Computed values

With r²SCAN+rVV10, we obtain for ordered Sn0.1Si0.9 [R3m] (remark: doubtful: it includes the strain energy of another functional's geometry) a formation energy of 0.08 eV/atom. With DFT-PBE, we obtain for Pr2Co9Ge3 [C2/c] a formation energy of -0.20 eV/atom. Calculations on Cs4BiNbCl12 [P-3m1] with DFT (LDA) (remark: doubtful: it includes the strain energy of another functional's geometry) yield a formation energy of -1.74 eV/atom. With SevenNet-l3i5 (machine-learned potential), we obtain for Zr5CuSn3 [P6_3/mcm] a formation energy of -0.54 eV/atom. Calculations on WMo3S6Se2 [P-6m2] with PET-OMat-S+D3(BJ) (machine-learned potential) yield a formation energy of -0.89 eV/atom. Calculations on Ag2PbSnS5 [P3m1] with rev-vdW-DF2 yield a formation energy of -0.26 eV/atom. With DFT-PBEsol, we obtain for CoNiSi [P6_3/mmc] a formation energy of -0.53 eV/atom. With DFT-r2SCAN, we obtain for W3ReSe8 [P-6m2] (remark: doubtful: it includes the strain energy of another functional's geometry) a formation energy of -0.47 eV/atom.